formula; symmetry; case; method; remark; result
gaseous HfOCl; -; name: chlorooxohafnium; CCSD(T)//ωB97X-D3(BJ); not checked against measurements; "vertical ionization energy 7.70 eV; adiabatic ionization energy 7.63 eV; vertical electron affinity 2.04 eV; adiabatic electron affinity 2.13 eV; anion vertical detachment energy 2.19 eV"
electron-impact ion-pair formation from gas-phase OsOF3 giving OsOF2⁺ and F⁻; -; -; CCSD(T)//ωB97X-D3(BJ); "not checked against measurements; some of this molecule's thresholds have a large triples correction"; thermochemical threshold energy at 0 K 10.07 eV
non-polar orthorhombic (Pbcn) Hf0.5Zr0.5O2 with Ge on 3.12% of the cation sites and uncompensated vacancies on 1.56% of the O sites; -; stress-free, one quasi-random Zr16Hf15GeO63 cell; DFT (r2SCAN); not checked against measurements; energy relative to the polar Pca21 phase 58.5 meV per formula unit
splitting of chemisorbed CH2OH into adsorbed HCHO and a hydrogen adatom on Si-terminated Mo5Si3(110); -; -; RPBE//rev-vdW-DF2; -; activation barrier from the adsorbed reactant 0.63 eV
gaseous IrBr; -; name: iridium monobromide; ωB97M-V//ωB97X-D3(BJ); "not checked against measurements; includes a large, rough spin-orbit shift; a ground state's spin is unsure"; "adiabatic electron affinity 1.83 eV; anion vertical detachment energy 1.97 eV"
an isolated pair of neutral Rb and I atoms; -; lowest electronic state found, relative to the separate atoms; scalar-relativistic ωB97M-V; not checked against measurements; "interaction energy (0.7 Å apart) 992.9 eV; interaction energy (0.8 Å apart) 605.2 eV; interaction energy (0.9 Å apart) 384.6 eV; interaction energy (1 Å apart) 256.0 eV; interaction energy (1.1 Å apart) 176.3 eV; interaction energy (1.2 Å apart) 123.7 eV"
α-GeSe; Pnma, orthorhombic; In at the Ge position (In_{Ge}); r²SCAN+rVV10; -; "distance from the In atom to its nearest neighbour, Se (charge 0) 2.73 Å; displacement of the In atom from the lattice site (charge 0) 0.32 Å; distance from the In atom to its nearest neighbour, Se (charge -1) 2.83 Å; displacement of the In atom from the lattice site (charge -1) 0.40 Å"
bridged organosilica glass (SiCOH) with 25% CH2 and 75% O bridges (simulated as Si32C16O48H32); -; reaction Si-C + NH3 → Si-NH2 + H-C of one molecule with one Si-C bond, average of 3 typical bonds; r²SCAN+rVV10; "barely checked against measurements; the glass is a bond-switching model; probably about 0.2 eV too low, to judge by coupled cluster on molecules"; "transition-state energy (relative to the free gas and the empty glass) 2.24 eV; activation barrier (from the molecule's lowest state beside the bond) 2.64 eV"
clean TiC(100) surface; -; reaction HfCl4 → HfCl3* + Cl*, lateral cell area: 1.21 nm²; optB88-vdW//r²SCAN+rVV10; not checked against measurements; reaction energy (from the separated reactants to the adsorbed products) -1.20 eV
amorphous TiO2; -; reaction Ti-O + H2O → Ti-OH + H-O of one molecule with one Ti-O bond, at one 1.92 Å bond picked as typical, with the attacked Ti bonded to 6 O, and the leaving O to 3 Ti at angles of 97° and 155° to the bond, before the molecule comes; r²SCAN+rVV10; a learned potential made the glass; "Bader charge of the attacked Ti 2.31 e; Bader charge of the leaving O -1.18 e"
F-transfer step from adsorbed Al(CH3)F to the Rh(111) surface, Al(CH3)F* → Al(CH3)* + F*; -; -; RPBE//rev-vdW-DF2; this method puts whole depositions too far uphill; reaction energy (each species adsorbed separately) 1.27 eV
clean (111) facet of Cu; -; reaction acetone → C3H5O* + H* (by C-H scission), lateral cell area: 0.88 nm²; RPBE//r²SCAN+rVV10; not checked against measurements; reaction energy (from the separated reactants to the adsorbed products, with the surface annealed) 1.18 eV
HfZrO4; Pc; C on O's site next to C on O's site, polar orthorhombic phase, Hf and Zr in alternate (001) planes, charge -2, on the O site with 2 Hf at 2.12 to 2.24 Å and 2 Zr at 2.15 to 2.26 Å and the O site with 2 Zr at 2.03 to 2.16 Å and 1 Hf at 2.13 Å, atom: C with 1 C at 1.52 Å, 2 Hf at 2.15 to 2.24 Å and 2 Zr at 2.16 to 2.29 Å, part of the defect; PBEsol ΔSCF on r²SCAN geometries; such values missed their lab check; core-level C 1s binding-energy shift (relative to C on O's site at charge -2) 1.50 eV
capture of a free electron by vapor-phase HfCl3(NCO) with dissociation to HfCl3⁻ + NCO; -; -; PBE0-D3(BJ)//ωB97X-D3(BJ); not checked against measurements; thermochemical threshold energy at 0 K 4.21 eV
magnesium replacing aluminum paired with oxygen replacing nitrogen at the 180-degree domain wall on (21-30) in wurtzite AlN; -; IDB* wall with one kink per 2.5 unit cells, moving by kink propagation, q = 0, defect sites (0.333, 0.667, 0) and (-0.333, 0.333, 0) in the non-polar parent cell, wall area per defect 82 Å²; r²SCAN on r²SCAN+rVV10 geometries; not checked against measurements; "binding energy to the wall (positive if they attract) 0.162 eV; size of its energy difference between the two domains 0.000 eV"
aqueous cleavage of the Si-N bond of Si(OH)3-NHSiH3 (a cluster model of silicon nitride) by H2O2 (keeping its O-O bond); -; microsolvated by 3 extra waters, 1 mol/L etchant, associative route; PBE0-D3(BJ)/SMD//B3LYP-D4; this method missed its lab check; "Gibbs energy of the reactant complex relative to the separated reactants (25 °C) 13.5 kJ/mol; Gibbs energy of the first intermediate relative to the separated reactants (adduct, 25 °C) 84.2 kJ/mol; Gibbs energy of the second intermediate relative to the separated reactants (adduct, 25 °C) 25.6 kJ/mol; Gibbs energy of the third transition state relative to the separated reactants (Si-N breaks, 25 °C) 40.6 kJ/mol; Gibbs energy of the product complex relative to the separated reactants (25 °C) -1.9 kJ/mol"
a-Si3N4 surface at coverages of 4.3 nm⁻² for NH2 and 4.3 nm⁻² for NH; -; etch step (*N)3Si(NH2) + H2O(g) → (*N)2Si(NH2)(OH) + *NH (H2O breaking the Si-N back bond), at the Si atom initially coordinated to four N atoms at 1.72, 1.75, 1.77 and 1.77 Å, breaking the 1.77 Å bond, 1.16 nm² supercell; HSE06-D3(BJ)//r²SCAN+rVV10; "not checked against measurements; its edge-sharing tetrahedra may be unusually reactive; one patch of a glass that a learned potential made; one site of one small amorphous model; the surface is metastable, as it has a lower form"; reaction energy (from the separated reactants to the product) 0.95 eV
clean RuAl(110) surface; -; "C atom (in C4H4S; bonded to H and 2 C, and to Al and Ru of the surface) of reacted thiophene (rearranged), adsorbed at an areal density of 1.00/nm²"; r²SCAN ΔSCF on r²SCAN+rVV10 geometries; "not checked against measurements; other products may be lower"; "core-level C 1s binding-energy shift (relative to C bonded to H and 2 C in gaseous thiophene, after adding the adsorbate-free surface's work function) -1.17 eV; initial-state part of the C 1s shift (relative to C bonded to H and 2 C in gaseous thiophene, after adding the adsorbate-free surface's work function) 2.02 eV; final-state (screening) part of the C 1s shift (relative to C bonded to H and 2 C in gaseous thiophene, after adding the adsorbate-free surface's work function) -3.19 eV"
the reaction AlI* + H* → Al* + HI* on Al/Ir-terminated IrAl(110); -; -; harmonic transition-state theory on optB88-vdW//rev-vdW-DF2; "the same calculation in rev-vdW-DF2 missed its lab check on barriers; probably too high; only an estimate, as no saddle converged"; "log10 of the forward rate constant in s⁻¹ (200 °C, per site at unit coverages) -12.8; log10 of the forward rate constant in s⁻¹ (300 °C, per site at unit coverages) -8.1; log10 of the forward rate constant in s⁻¹ (400 °C, per site at unit coverages) -4.9; log10 of the backward rate constant in s⁻¹ (300 °C, per site at unit coverages) 10.0"
molybdenum–iodine neutral-atom pair in isolation; -; lowest electronic state found, classical scattering, repulsive part of the potential, Mo projectile on a stationary I target, lab-frame energy; scalar-relativistic r²SCAN; not checked against measurements; "nuclear stopping cross section (at 176 eV) 490 eV Å²; nuclear stopping cross section (at 527 eV) 919 eV Å²; nuclear stopping cross section (at 1756 eV) 1670 eV Å²; nuclear stopping cross section (at 5268 eV) 2700 eV Å²"
AlMe2Cl on clean Co(0001); -; molecular adsorption, coverage 1.19 nm⁻²; r²SCAN+rVV10; "partly dissociated, with a bond stretched by over 18%; at best metastable, as a reacted form is lower in r2SCAN+rVV10"; "deformation energy of the surface 0.13 eV; deformation energy of the adsorbate 3.37 eV; interaction energy of the deformed adsorbate and surface -5.23 eV; nonlocal dispersion term of the adsorption energy -0.55 eV"
SiH(NMe2)3 adsorbed on bare θ-TaN(0001), ending in Ta; -; molecular adsorption, coverage 1.12 nm⁻²; rev-vdW-DF2; "the surface is metastable, as it has a lower form; at best metastable, as a reacted form is lower in r2SCAN+rVV10"; shortest bond from adsorbate N to surface Ta 2.29 Å
aqueous Si(OSiH3)2(OH)-OSiH3 + NH2O⁻ reaction (Si–O cleavage, SiO2 cluster model); -; microsolvated by 3 extra waters, 1 mol/L etchant, associative route; LC-ωPBE-D3(BJ)/SMD//B3LYP-D4; this method missed its lab check; "Gibbs energy of the third intermediate relative to the separated reactants (adduct, 25 °C) -5.2 kJ/mol; Gibbs energy of the fourth transition state relative to the separated reactants (Si-O breaks, 25 °C) 33.1 kJ/mol; Gibbs energy of the product complex relative to the separated reactants (25 °C) -10.5 kJ/mol"
monoclinic HfO2; P21/c, monoclinic; Co hopping between interstitial positions, path: the lowest for long-range travel along one line, charge +2; DFT (r2SCAN); "a change of spin could lower the barrier; a rival form or path lies close; the supercell may bias an open shell's anisotropy; a doubtful electronic state; not checked against measurements"; "migration barrier at a hydrostatic volume change of -1.5% 3.488 eV; migration barrier at a hydrostatic volume change of +1.5% 3.245 eV; migration barrier at -2% biaxial strain in the (001) plane 3.471 eV; migration barrier at +2% biaxial strain in the (001) plane 3.249 eV; migration barrier at -1% strain under uniaxial stress along [100] 3.385 eV; migration barrier at +1% strain under uniaxial stress along [100] 3.342 eV"
ferroelectric LiNbO3; R3c; Ge on Li's site; DD-RSH-CAM; this charge state isn't settled; "distance from the Ge atom to its nearest neighbour, O (charge +3) 1.87 Å; displacement of the Ge atom from the lattice site (charge +3) 0.18 Å; distance from the Ge atom to its nearest neighbour, O (charge +1) 2.09 Å; displacement of the Ge atom from the lattice site (charge +1) 0.04 Å"
gas-phase reaction CH3C(CH2)NCH2 → CH3CCH2 + CH2N; -; -; rev-vdW-DF2//PBE0-D3(BJ); not checked against measurements; reaction enthalpy at 298 K 351.2 kJ/mol
low-density a-InGaZnO4 (ρ = 5.24 g/cm³); -; "Zn atom (bonded to 4 O; 2.47 Å from the defect) at interstitial H (charge +1; as a hydroxyl; nearest metals Ga at 2.3 Å, Zn at 2.5 Å, In at 2.6 Å, Ga at 2.8 Å and Zn at 3.4 Å)"; LAK on r²SCAN geometries; "such values missed their lab check; a learned potential made the glass; includes a lasting rearrangement of the glass"; quadrupole coupling C_Q of ⁶⁷Zn -13.7 MHz
a-Al2O3 with an OH site density of 7.2 sites/nm²; -; "isopropoxodimethylaluminium adsorbed on a full inhibitor layer of bis(dimethylamino)dimethylsilane (bound by SiMe2(NMe2)2 + H* → SiC4H12N* + C2H7N; 1.8 per nm²), lateral cell area: 1.11 nm²"; transition-state theory on rev-vdW-DF2//r²SCAN+rVV10; "not checked against measurements; one patch of a glass that a learned potential made; the slab has a lower form; with estimated vibrations"; "Arrhenius activation energy of molecular desorption (250 °C) 1.66 eV; log10 of the rate constant of molecular desorption in s⁻¹ (150 °C) 1.6; log10 of the rate constant of molecular desorption in s⁻¹ (250 °C) 5.4; log10 of the rate constant of molecular desorption in s⁻¹ (350 °C) 8.0"
gas-phase reaction Nb(NtBu)(NEtMe)3 → Nb(NtBu)(NEtMe)2 + NEtMe; -; -; a collision-limit estimate on ωB97M(2)//PBE0-D3(BJ); not checked against measurements; "log10 of an upper bound on the high-pressure rate constant in s⁻¹ (200 °C) -18.6; log10 of an upper bound on the high-pressure rate constant in s⁻¹ (300 °C) -11.7; log10 of an upper bound on the high-pressure rate constant in s⁻¹ (400 °C) -6.9"
a-Si2N2O (1.7 NH2 nm⁻², 3.4 OH nm⁻², 3.4 NH nm⁻²); -; etch step (*NH)2(*O)Si(OH) + HF(g) + NH3(g) → (*NH)(*O)SiF(OH) + *NH2 + NH3(g) (HF breaking the Si-N back bond, with NH3 as the proton's relay), cleavage of the 1.73 Å bond of the Si initially coordinated by O at 1.62 and 1.66 Å and N at 1.70 and 1.73 Å, cell area 1.18 nm²; r²SCAN+rVV10; "one patch of a glass that a learned potential made; one site of one small amorphous model; the surface is metastable, as it has a lower form"; lower bound on the transition state's imaginary frequency 245 cm-1
gaseous CH3CH2OCH2; -; -; ωB97M-V//ωB97X-D3(BJ); "not checked against measurements; the ion is at best metastable"; adiabatic electron affinity -0.10 eV
rutile MgF2; P42/mnm; Hf on Mg's site; r²SCAN with HSE06 band edges; "spin-orbit coupling matters here, and is left out; less sure for a partly filled d or f shell; the host's gap may be too narrow"; "transition level above valence band (+1/0) 8.38 eV; transition level below conduction band (+1/0) 1.08 eV; transition level above valence band (0/-1) 8.97 eV; transition level below conduction band (0/-1) 0.49 eV"